First-principles data

Q: What does r2SCAN give for Au2Ag9Sb (P4/mmm)?
A: The CIELAB lightness is 86, the a* coordinate in CIELAB color space is 6, the CIELAB b* is 9 and the C*_ab is 11.

Q: What does r2SCAN give for Zn3Cu2Sc2 (C2/m)?
A: The CIELAB lightness is 80, the a* coordinate in CIELAB color space is 1, the CIELAB b* is 6 and the C*_ab is 6.

Task: estimate the r2SCAN result for Zn2Pd2Sc (C2/m).
Answer: CIELAB lightness 79, a* coordinate in CIELAB color space 0.00, CIELAB b* 12 and C*_ab 12

Q: What does r2SCAN give for W2V3Si3 (Ibam)?
A: The CIELAB lightness is 79, the a* coordinate in CIELAB color space is 1, the CIELAB b* is 4 and the C*_ab is 4.

Task: estimate the r2SCAN result for Ti2CN (R-3m).
Answer: CIELAB lightness 61, a* coordinate in CIELAB color space 1, CIELAB b* -8 and C*_ab 8

Q: What does r2SCAN give for ZnPd3Y2Ge4 (P-4m2)?
A: The CIELAB lightness is 75, the a* coordinate in CIELAB color space is 0.00, the CIELAB b* is 1 and the C*_ab is 1.

Task: estimate the r2SCAN result for LaNiZn3 (Cmcm).
Answer: CIELAB lightness 81, a* coordinate in CIELAB color space 2, CIELAB b* -1 and C*_ab 2

Task: estimate the r2SCAN result for Zn4AuAg (C2/m).
Answer: CIELAB lightness 87, a* coordinate in CIELAB color space 2, CIELAB b* 1 and C*_ab 2

Q: What does r2SCAN give for BiAu4 (Imma)?
A: The CIELAB lightness is 83, the a* coordinate in CIELAB color space is 0.00, the CIELAB b* is 2 and the C*_ab is 2.

Q: What does r2SCAN give for Sn4GaAu3Ba2 (P-4m2)?
A: The CIELAB lightness is 78, the a* coordinate in CIELAB color space is 1, the CIELAB b* is 1 and the C*_ab is 1.

Q: What does r2SCAN give for TaY5N6 (C2/m)?
A: The CIELAB lightness is 34, the a* coordinate in CIELAB color space is 29, the CIELAB b* is -28 and the C*_ab is 40.

Q: What does r2SCAN give for EuSi (Cmcm)?
A: The CIELAB lightness is 68, the a* coordinate in CIELAB color space is -4, the CIELAB b* is 1 and the C*_ab is 4.